Simulation summary

At the r²SCAN level, cubic HfGe (No. 225) shows a relative increase in electrical resistivity with temperature at 300 K of 0.36 % per K, a resistivity ρ at T = 77 K of 3.9 micro-ohm cm, a ρ_wire (8 nm, 300 K, best of three axes) of 52 micro-ohm cm, a 300 K current-weighted mean free path of conduction electrons of 13 nm, a Drude scattering time τ at 300 K of 19 fs and an electronic thermal conductivity from the Wiedemann–Franz law at 300 K of 30 W m⁻¹ K⁻¹.